r²SCAN run on a-GaZnO (Ga:Zn = 5:1), O atom (bonded to 2 Ga and 1 Zn; 3.91 Å from the defect) at an O vacancy holding two H (charge 0; as two H on metals; the missing O was bonded to 3 Ga; nearest metals Ga at 1.7 Å, Ga at 1.9 Å, Ga at 2.3 Å, Ga at 3.3 Å and Ga at 3.4 Å) (remark: not checked against measurements; a learned potential made the glass; with the core hole its sign may differ) finished: O 1s binding energy shift in the initial-state approximation, relative to the O mean in the pristine film = -0.04 eV, initial-state contribution to the O 1s binding energy shift, referenced to the same atom with no defect present = 0.02 eV
r²SCAN run on a-GaZnO (Ga:Zn = 1:2), O atom (bonded to 1 Ga and 2 Zn; 2.64 Å from the defect) at an O vacancy holding two H (charge +2; as one H on metal and a hydroxyl; the missing O was bonded to 1 Ga and 3 Zn; nearest metals Ga at 1.7 Å, Zn at 2.3 Å, Zn at 2.8 Å, Zn at 3.0 Å and Zn at 3.4 Å) (remark: not checked against measurements; a learned potential made the glass; without the cell's charged background, about 0.2 eV higher per unit of positive charge; with the core hole its sign may differ) finished: O 1s binding energy shift in the initial-state approximation, relative to the O mean in the pristine film = -0.10 eV, initial-state contribution to the O 1s binding energy shift, referenced to the same atom with no defect present = 0.01 eV
r²SCAN run on amorphous In-Ga-Zn oxide (In:Ga:Zn = 2:3:1), O atom (bonded to 3 Ga; 3.60 Å from the defect) at interstitial H (charge +1; as a hydroxyl; nearest metals Ga at 2.5 Å, Ga at 2.6 Å, Ga at 2.6 Å, Zn at 2.7 Å and In at 2.8 Å) (remark: not checked against measurements; a learned potential made the glass; without the cell's charged background, about 0.2 eV higher per unit of positive charge; with the core hole its sign may differ) finished: O 1s binding energy shift in the initial-state approximation, relative to the O mean in the pristine film = 0.34 eV, initial-state contribution to the O 1s binding energy shift, referenced to the same atom with no defect present = 0.15 eV
r²SCAN run on In-Ga-Zn oxide (amorphous, 2:1:3 metal atomic ratio), O atom (bonded to 4 Zn; 3.44 Å from the defect) at interstitial H (charge +1; as a hydroxyl; nearest metals Zn at 2.4 Å, In at 2.7 Å, In at 2.7 Å, Zn at 2.9 Å and Zn at 3.0 Å) (remark: not checked against measurements; a learned potential made the glass; without the cell's charged background, about 0.2 eV higher per unit of positive charge; with the core hole its sign may differ) finished: O 1s binding energy shift in the initial-state approximation, relative to the O mean in the pristine film = -0.21 eV, initial-state contribution to the O 1s binding energy shift, referenced to the same atom with no defect present = 0.10 eV
r²SCAN run on amorphous In-Ga-Zn oxide (In:Ga:Zn = 10:1:1), O atom (bonded to 2 Ga and 1 Zn; 2.88 Å from the defect) at interstitial H (charge -1; as H on metal; nearest metals In at 1.9 Å, In at 2.1 Å, Ga at 2.3 Å, Ga at 2.6 Å and In at 2.8 Å) (remark: not checked against measurements; a learned potential made the glass; usually not the lowest form at this charge; without the cell's charged background, about 0.2 eV higher per unit of positive charge; with the core hole its sign may differ) finished: O 1s binding energy shift in the initial-state approximation, relative to the O mean in the pristine film = -0.02 eV, initial-state contribution to the O 1s binding energy shift, referenced to the same atom with no defect present = -0.32 eV
r²SCAN run on In-Ga-Zn oxide (amorphous, 5:1:6 metal atomic ratio), O atom (of a hydroxyl; neighbours In at 2.19 Å (which has 5 O), In at 2.19 Å (6 O), In at 2.25 Å (5 O); H at 0.969 Å; 0.97 Å from the defect) at interstitial H (charge +1; as a hydroxyl; nearest metals In at 2.5 Å, In at 2.6 Å, In at 2.7 Å, Ga at 2.7 Å and Zn at 3.0 Å) (remark: not checked against measurements; a learned potential made the glass; without the cell's charged background, about 0.2 eV higher per unit of positive charge; with the core hole its sign may differ) finished: O 1s binding energy shift in the initial-state approximation, relative to the O mean in the pristine film = 1.27 eV, initial-state contribution to the O 1s binding energy shift, referenced to the same atom with no defect present = 1.89 eV
r²SCAN run on a-InGaO (In:Ga = 1:5), O atom (bonded to 3 Ga; 3.28 Å from the defect) at interstitial H (charge +1; as a hydroxyl; nearest metals Ga at 2.5 Å, Ga at 2.6 Å, In at 2.7 Å, Ga at 3.2 Å and Ga at 3.4 Å) (remark: not checked against measurements; a learned potential made the glass; includes a lasting rearrangement of the glass; without the cell's charged background, about 0.2 eV higher per unit of positive charge; with the core hole its sign may differ) finished: O 1s binding energy shift in the initial-state approximation, relative to the O mean in the pristine film = -0.22 eV, initial-state contribution to the O 1s binding energy shift, referenced to the same atom with no defect present = -0.16 eV
r²SCAN run on a-InGaO (In:Ga = 1:1), O atom (bonded to 3 In; 3.07 Å from the defect) at an O vacancy with one H 3.3 Å away (charge -1; as H on metal; the missing O was bonded to 1 In and 2 Ga; the metals nearest to the vacant site are In at 1.5 Å, Ga at 1.7 Å, Ga at 2.7 Å, Ga at 3.5 Å and In at 3.7 Å) (remark: not checked against measurements; a learned potential made the glass; metals trap two of the electrons, and in HSE06 such forms are almost never as stable as charge +1; without the cell's charged background, about 0.2 eV higher per unit of positive charge; with the core hole its sign may differ) finished: O 1s binding energy shift in the initial-state approximation, relative to the O mean in the pristine film = -0.59 eV, initial-state contribution to the O 1s binding energy shift, referenced to the same atom with no defect present = 0.03 eV
r²SCAN run on In-Ga-Zn oxide (amorphous, 1:3:2 metal atomic ratio), O atom (bonded to 2 Ga and 1 Zn; 3.62 Å from the defect) at an O vacancy holding one H (charge -1; as H on metal; the missing O was bonded to 2 Ga and 2 Zn; nearest metals Ga at 1.8 Å, Zn at 2.2 Å, Ga at 2.4 Å, Zn at 3.3 Å and Ga at 3.6 Å) (remark: not checked against measurements; a learned potential made the glass; metals trap two of the electrons, and in HSE06 such forms are almost never as stable as charge +1; without the cell's charged background, about 0.2 eV higher per unit of positive charge; with the core hole its sign may differ) finished: O 1s binding energy shift in the initial-state approximation, relative to the O mean in the pristine film = 0.28 eV, initial-state contribution to the O 1s binding energy shift, referenced to the same atom with no defect present = 0.15 eV
r²SCAN run on a-GaZnO (Ga:Zn = 2:1), O atom (bonded to 2 Ga and 2 Zn; 2.62 Å from the defect) at an O vacancy (charge +2; the missing O was bonded to 3 Ga and 1 Zn; nearest metals Ga at 2.4 Å, Ga at 2.4 Å, Ga at 2.5 Å, Zn at 2.7 Å and Zn at 3.0 Å) (remark: not checked against measurements; a learned potential made the glass; includes a lasting rearrangement of the glass; without the cell's charged background, about 0.2 eV higher per unit of positive charge; with the core hole its sign may differ) finished: O 1s binding energy shift in the initial-state approximation, relative to the O mean in the pristine film = 0.39 eV, initial-state contribution to the O 1s binding energy shift, referenced to the same atom with no defect present = 0.47 eV
r²SCAN run on In-Ga-Zn oxide (amorphous, 3:2:1 metal atomic ratio), O atom (bonded to 2 In and 1 Ga; 3.49 Å from the defect) at interstitial H (charge +1; as a hydroxyl; nearest metals Ga at 2.5 Å, In at 2.6 Å, In at 2.7 Å, In at 2.8 Å and In at 2.8 Å) (remark: not checked against measurements; a learned potential made the glass; without the cell's charged background, about 0.2 eV higher per unit of positive charge; with the core hole its sign may differ) finished: O 1s binding energy shift in the initial-state approximation, relative to the O mean in the pristine film = -0.43 eV, initial-state contribution to the O 1s binding energy shift, referenced to the same atom with no defect present = 0.09 eV
r²SCAN run on amorphous Ga2O3, O atom (bonded to 3 Ga; 3.23 Å from the defect) (the higher in shift of 2 such) at interstitial H (charge -1; as a hydroxyl; nearest metals Ga at 2.4 Å, Ga at 2.6 Å, Ga at 2.6 Å, Ga at 2.7 Å and Ga at 2.8 Å) (remark: not checked against measurements; a learned potential made the glass; metals trap two of the electrons; includes a lasting rearrangement of the glass; without the cell's charged background, about 0.2 eV higher per unit of positive charge; with the core hole its sign may differ) finished: O 1s binding energy shift in the initial-state approximation, relative to the O mean in the pristine film = -0.31 eV, initial-state contribution to the O 1s binding energy shift, referenced to the same atom with no defect present = -0.40 eV
r²SCAN run on a-InZnO (In:Zn = 2:1), O atom (bonded to 3 In and 1 Zn; 3.10 Å from the defect) at an O vacancy with one H 2.5 Å away (charge -1; as H on metal; the missing O was bonded to 4 In; the metals nearest to the vacant site are In at 1.6 Å, In at 1.9 Å, In at 2.4 Å, In at 2.6 Å and Zn at 3.6 Å) (remark: not checked against measurements; a learned potential made the glass; it may ionize in a larger cell; metals trap two of the electrons, and in HSE06 such forms are almost never as stable as charge +1; without the cell's charged background, about 0.2 eV higher per unit of positive charge; with the core hole its sign may differ) finished: O 1s binding energy shift in the initial-state approximation, relative to the O mean in the pristine film = -0.42 eV, initial-state contribution to the O 1s binding energy shift, referenced to the same atom with no defect present = -0.12 eV
r²SCAN run on In-Ga-Zn oxide (amorphous, 2:1:1 metal atomic ratio), O atom (bonded to 2 In and 2 Ga; to 2 In and 1 Ga without the defect; 2.93 Å from the defect) at an O vacancy with one H 2.9 Å away (charge -1; as H on metal; the missing O was bonded to 2 In, 1 Ga and 1 Zn; the metals nearest to the vacant site are Ga at 1.6 Å, In at 1.9 Å, Zn at 2.3 Å, In at 2.3 Å and Zn at 3.0 Å) (remark: not checked against measurements; a learned potential made the glass; it may ionize in a larger cell; metals trap two of the electrons, and in HSE06 such forms are almost never as stable as charge +1; without the cell's charged background, about 0.2 eV higher per unit of positive charge; with the core hole its sign may differ) finished: O 1s binding energy shift in the initial-state approximation, relative to the O mean in the pristine film = -0.66 eV, initial-state contribution to the O 1s binding energy shift, referenced to the same atom with no defect present = 0.12 eV
r²SCAN run on amorphous In-Ga-Zn oxide (In:Ga:Zn = 1:4:1), O atom (bonded to 1 In, 1 Ga and 1 Zn; 3.25 Å from the defect) at an O vacancy holding one H (charge +1; as H on metal; the missing O was bonded to 1 In and 2 Ga; nearest metals Ga at 2.1 Å, In at 2.5 Å, Ga at 2.6 Å, Ga at 3.2 Å and Ga at 3.4 Å) (remark: not checked against measurements; a learned potential made the glass; without the cell's charged background, about 0.2 eV higher per unit of positive charge; with the core hole its sign may differ) finished: O 1s binding energy shift in the initial-state approximation, relative to the O mean in the pristine film = -0.33 eV, initial-state contribution to the O 1s binding energy shift, referenced to the same atom with no defect present = 0.28 eV
r²SCAN run on a-InZnO (In:Zn = 1:5), O atom (bonded to 2 In and 2 Zn; 3.28 Å from the defect) at two interstitial H from a split H2 (charge 0; as one H on metal and a hydroxyl; the metals nearest to either H are Zn at 1.6 Å, Zn at 2.4 Å, Zn at 2.5 Å, In at 2.6 Å and In at 2.7 Å) (remark: not checked against measurements; a learned potential made the glass; includes a lasting rearrangement of the glass; with the core hole its sign may differ) finished: O 1s binding energy shift in the initial-state approximation, relative to the O mean in the pristine film = 0.04 eV, initial-state contribution to the O 1s binding energy shift, referenced to the same atom with no defect present = 0.03 eV